Q: What does optPBE-vdW give for Hg substituting for Cd in Li2CdGeO4 [Pmn21] (1 in 4)?
A: The onset energy of strong light absorption (abs. coeff. 10/μm) is 3.055 eV, the R(589 nm) is 13.66 %, the n at 589 nm is 2.172, the extinction coefficient k at 589 nm is 0.019, the n at 193 nm is 1.945 and the extinction coefficient k at 193 nm is 0.529.

Q: What does r2SCAN give for the neutral fluorine vacancy (4-fold site) in K2NaCdF6 [I4/m] (30-atom supercell)?
A: The largest atomic shift in the host crystal is 0.457 Å.

Q: What does HSE06 give for Mo substituting for Sn in kesterite Cu2ZnSnSe4 [I-4] (1 in 4)?
A: The calculated largest Eg near the Fermi energy is 1.118 eV, the calculated energy gap between occupied and unoccupied states is 1.118 eV, the total spin magnetic moment of the cell is 2 μ_B and the largest local spin magnetic moment μ_spin is 1.513 μ_B.
Measurements on undoped Cu2ZnSnSe4 (I-4) find a band gap of 0.96 eV (300 K, direct, optical absorption).

Q: What does HSE06 give for Ni5O8 [C2/m] (remark: not the ground state)?
A: The net spin moment is 0.31 μB per atom.

Q: What does r2SCAN give for an ultrathin sheet of ordered HfS0.5Se1.5 [P2/m] (1-layer-thick film)?
A: The electron effective mass m* is 0.36 m_e.

Q: What does HSE06 give for a gallium-for-zinc substitution in Rb2ZnPo2 [Ibam] (1-in-6 replacement)?
A: The calculated largest Eg near the Fermi energy is 1.201 eV, the calculated energy gap between occupied and unoccupied states is 0.395 eV, the total spin magnetic moment of the cell is 1 μ_B and the largest local spin magnetic moment μ_spin is 0.187 μ_B.

Task: estimate the r2SCAN result for a phosphorus-for-bismuth substitution (site 2 of 2) in Pd3Bi [Pmma] (1-in-8 replacement).
Answer: substitution energy E_sub 0.39 eV

Q: What does vdW-DF2 give for a (001)-oriented slab of Ta5Mo2 (t_film ≈ 14 Å, surface ∥ parent {310}_cubic)?
A: The E_vac − EF is 4.14 eV.

Q: What does SCAN+rVV10 give for a neutral lead antisite on the bismuth site (site 2 of 3) in PbBi3Fe3TiO12 [P1] (40-atom supercell) (remark: not the ground state)?
A: The total spin magnetic moment of the cell is 29 μ_B and the largest local spin magnetic moment μ_spin is 4.052 μ_B.

Q: What does r2SCAN+D3(BJ)-ATM give for the (100) surface of Zr2PdH2 [I4/mmm] (film thickness 9.5 Å)?
A: The surface energy γ is 2.01 J/m².

Task: estimate the HSE06 result for the (11-20) surface of RbAlSbH [R3m] (film thickness 17.5 Å).
Answer: surface energy γ 0.38 J/m²

Task: estimate the r2SCAN+rVV10 result for In3Se2S2 [C2/m].
Answer: density of electronic states g(E) within roughly 0.2 eV on either side of the Fermi level 0.176 states/eV per atom

Task: estimate the SevenNet-0 (machine-learned potential) result for CaNbO3 [Pnma].
Answer: average volume per atom 12.7 Å^3/atom

Task: estimate the PBEsol result for beta-caesium chloride.
Answer: frequency of the highest optical mode at Γ in the computed cell 105.9 cm-1

Task: estimate the optB86b-vdW result for Be2Hf [Cmmm].
Answer: density of electronic states g(E) within roughly 0.4 eV on either side of the Fermi level 0.592 states/eV per atom

Q: What does r2SCAN give for CsCaMnCl6 [C2]?
A: The lattice parameter along the a axis is 6.976 Å, the lattice parameter b is 11.17 Å and the c-axis length is 7.745 Å.

Task: estimate the PBEsol result for a (001)-oriented slab of Ni4ZnO5 (t_film ≈ 7 Å, surface ∥ parent {110}_cubic) (remark: not the ground state).
Answer: lattice parameter along the a axis 2.934 Å, lattice parameter b 4.182 Å, mean distance to the closest neighbouring atom 1.986 Å and height difference Δz between the highest and lowest atoms 5.712 Å

Task: estimate the r2SCAN result for the (001) surface of Co2Ni [I41/amd] (film thickness 20.7 Å).
Answer: density of electronic states g(E) within roughly 0.2 eV on either side of the Fermi level 0.840 states/eV per atom, spin polarization ratio near the Fermi energy -65.41 % and largest local spin magnetic moment μ_spin 2.034 μ_B

Q: What does r2SCAN give for a bismuth-for-selenium substitution (next to 3 Zr) in Zr2TiSe3Te3 [Cm] (1-in-9 replacement)?
A: The density of electronic states g(E) within roughly 0.4 eV on either side of the Fermi level is 0.314 states/eV per atom.

Task: estimate the PBEsol result for LaCoAs2 [P4/nmm].
Answer: E_form -0.90 eV per atom

Task: estimate the r2SCAN result for an arsenic-for-sulfur substitution (next to 4 Cd) in ordered Cd0.8Zn0.2S [I-4] (1-in-15 replacement).
Answer: substitution energy E_sub 2.58 eV

Q: What does HSE06 give for the (110) surface of Mn3Co5Ni2 [P4/mmm] (film thickness 3.4 Å) (remark: not the ground state)?
A: The density of electronic states g(E) within roughly 0.2 eV on either side of the Fermi level is 0.195 states/eV per atom, the spin polarization ratio near the Fermi energy is 37.01 % and the largest local spin magnetic moment μ_spin is 4.145 μ_B.

Q: What does r2SCAN give for the (11-20) surface of InSn3 [P-6m2] (film thickness 9.9 Å) (remark: doubtful)?
A: The E_vac − EF is 4.08 eV.

Task: estimate the r2SCAN+D3(BJ) result for Ta3Te2Se4 [Cm].
Answer: average volume per atom 23.8 Å^3/atom